Ca3YHf2As6 [C2/m], (010) surface, 11.9 Å film by DFT (r2SCAN) -> DOS near E<sub>F</sub> (about ±0.2 eV) 0.353 states/eV per atom
orthorhombic AlSi<sub>2</sub>O<sub>6</sub> [No. 21], neutral H in an interstitial position, 36-atom cell by BLYP -> DOS near E<sub>F</sub> (about ±0.4 eV) 0.499 states/eV per atom
triclinic AsNbO<sub>4</sub> [No. 2], two-dimensional structure, 1 layer by rVV10 -> VBM depth below vacuum 6.5 eV
tetragonal SrCaRh<sub>2</sub>Ge<sub>2</sub> [No. 99], Ca-site Sc, 1 in 4 by DFT (r2SCAN) -> DOS near E<sub>F</sub> (about ±0.4 eV) 0.536 states/eV per atom
rhombohedral Ni<sub>2</sub>Se<sub>3</sub> [No. 167], (0001) facet, 13.0 Å film by hybrid DFT (HSE06) (remark: doubtful: it includes the strain energy of another functional's geometry) -> γ<sub>surf</sub> 0.0 J m-2
monoclinic W<sub>2</sub>MoS<sub>4</sub>Te<sub>2</sub> [No. 8] by HSE06+D3 -> average interlayer spacing 6.609 Å
Hf2ZrN2 [R3m], neutral Hf vacancy (site 1 of 2), 35-atom cell, from the pure elements by DFT (r2SCAN) -> ΔE<sub>f</sub> 3.2 eV
CaVAs2O8 [C2/m], (100) surface, 12.0 Å film by DFT (r2SCAN) -> WF 6.8 eV
CaLaZnIn, (110)-oriented film, about 8 Å thick, with Ba for the outermost Ca by hybrid DFT (HSE06) -> WF 2.7 eV
tetragonal Pd<sub>2</sub>AuZn<sub>3</sub> [No. 123] by OFR2 -> DOS near E<sub>F</sub> (about ±0.4 eV) 0.302 states/eV per atom
rhombohedral VMo<sub>7</sub> [No. 166], neutral vacancy on the vanadium sublattice, 32-atom cell by hybrid DFT (HSE06) -> DOS near E<sub>F</sub> (about ±0.4 eV) 0.467 states/eV per atom
monoclinic ordered TiS<sub>0.5</sub>Te<sub>1.5</sub> [No. 6] by rVV10 -> bulk elastic modulus 31 GPa
cubic ScAuCuGa [No. 216], (110) facet, 11.2 Å film by hybrid DFT (HSE06) -> theoretical VBM–CBM gap 0.0 eV
monoclinic Au<sub>7</sub>Sb<sub>3</sub> [No. 12] by DFT-PBEsol -> a-axis lattice constant 19.34 Å, lattice parameter b 3.776 Å, unit cell dimension c 5.674 Å, interaxial angle β in the conventional cell 107.0 degrees
tetragonal LaIr<sub>2</sub>GaGe [No. 129] by PET-OMat-S (machine-learned potential) (remark: without LO-TO splitting) -> highest-frequency Γ mode without LO–TO splitting 262 1/cm
tetragonal CuIn<sub>2</sub>PSe<sub>2</sub> [No. 119], (100) facet, 8.2 Å film by DFT (LDA) -> E<sub>vac</sub> − E<sub>CBM</sub> 4.7 eV
TaRhCoZn [I-4m2] by DFT (LDA) -> DOS near E<sub>F</sub> (about ±0.2 eV) 0.370 states/eV per atom, Fermi velocity averaged over the Fermi surface 5.112 10⁵ m/s
tetragonal CoPtO<sub>4</sub> [No. 109], Co-site Al, 1 in 4 by DFT (r2SCAN) -> a-axis lattice constant 6.244 Å, unit cell dimension c 5.998 Å, mean distance between the dopant and its 6 nearest neighbours 1.889 Å, volumetric strain based on volume per atom 0.356 %
Ag3In [Pmmn], (100) surface, 7.1 Å film by DFT-PBEsol -> DOS near E<sub>F</sub> (about ±0.2 eV) 0.458 states/eV per atom
tetragonal RuPt<sub>2</sub> [No. 139], (001) facet, 17.5 Å film by PET-OMAD-S (machine-learned potential) -> γ<sub>surf</sub> 1.8 J m-2
Y2CuAs2, (11-20) film, about 8 Å thick (on the ordered crystal's own axes), with Au for the outermost Cu by N12 -> WF 3.7 eV
trigonal MgCdZnSe<sub>3</sub> [No. 156], Se-site I (next to 1 Cd and 3 Mg), 1 in 12 by DFT (r2SCAN) -> energy of substitution 2.0 eV
rhombohedral Ta<sub>4</sub>Mo<sub>3</sub> [No. 166], Ta-site Hf (site 1 of 2), 1 in 16 by DFT (r2SCAN) -> energy of substitution 0.5 eV
tetragonal Pt<sub>6</sub>AuSn [No. 123] by DFT-PBEsol -> DOS near E<sub>F</sub> (about ±0.4 eV) 0.884 states/eV per atom
monoclinic Sr<sub>4</sub>RhAg<sub>2</sub> [No. 12], (110) facet, 4.4 Å film by hybrid DFT (HSE06) (remark: doubtful: it includes the strain energy of another functional's geometry) -> γ<sub>surf</sub> 0.5 J m-2
SrRhGa3 [I4mm], neutral Rh vacancy, 25-atom cell by rev-vdW-DF2 -> DOS near E<sub>F</sub> (about ±0.4 eV) 0.528 states/eV per atom
monoclinic Al<sub>6</sub>P<sub>4</sub>AsSb [No. 6] by RS-DDH -> theoretical largest eigenvalue gap in the neighborhood of the Fermi level 1.276 eV, theoretical E<sub>LUMO</sub> − E<sub>HOMO</sub> 1.276 eV
CsRbMnI6 [F-43m] by DFT (r2SCAN) -> E<sub>form</sub> -1.2 eV atom⁻¹
orthorhombic zinc diphosphide [No. 33] by PBEsol+D3(BJ) (remark: without LO-TO splitting) -> highest-frequency Γ mode without LO–TO splitting 482 1/cm
hexagonal Ti<sub>4</sub>SnBiN<sub>2</sub> [No. 187], Bi-site Fe, 1 in 4 by DFT-PBEsol -> DOS near E<sub>F</sub> (about ±0.4 eV) 0.662 states/eV per atom, spin polarisation in the vicinity of the Fermi level -3.84 %, highest spin moment of any atom 2.542 μ_B
monoclinic NbWMo [No. 12], (001) facet, 9.0 Å film by HISS+SOC -> theoretical VBM–CBM gap 0.0 eV
tetragonal Pt<sub>5</sub>GaP [No. 123], neutral native Pt interstitial, 28-atom cell by DFT (r2SCAN) -> largest displacement magnitude among host-lattice atoms 1.211 Å